First-principles data

* monoclinic HfO2 (P21/c), C on O's site next to C on O's site, charge 0, on the O site with 4 Hf at 2.14 to 2.25 Å and the O site with 3 Hf at 2.04 to 2.14 Å, atom: Hf with 5 O at 2.02 to 2.42 Å and 2 C at 2.14 to 2.18 Å, 2.1 Å from the defect: r2SCAN ΔSCF (remark: such values missed their lab check, which had only other elements; the frozen core may make Hf's shifts 10 to 20% too large) Hf 4f core-electron binding energy shift (ΔCEBE) relative to the pristine lattice -1.34 eV, initial-state Hf 4f binding-energy shift with respect to the pristine crystal -1.02 eV, core-hole screening component of the hafnium 4f XPS chemical shift vs. the defect-free crystal -0.32 eV
* a-HfO₂ on a-SiO₂, Hf atom (bonded to 5 O at 1.93 to 2.13 Å; 2.0 Å from the defect's centre; 1.3 Å into the amorphous HfO2 from the interface) at an O vacancy (charge +2; 0.3 Å into the amorphous HfO2 from the interface) in a stack: PBEsol ΔSCF on HSE06 geometries (remark: atoms' shifts narrowly missed their lab check; one small model of the interface; includes a wider rearrangement of the stack; atoms move off their sites; the frozen core made Hf's shifts 21% too large in test molecules) Hf 4f CLS vs. the same atom with the defect absent 1.05 eV, initial-state contribution to the Hf 4f core-level shift relative to the same atom without the defect 1.11 eV, final-state contribution to the Hf 4f core-level shift relative to the same atom without the defect -0.06 eV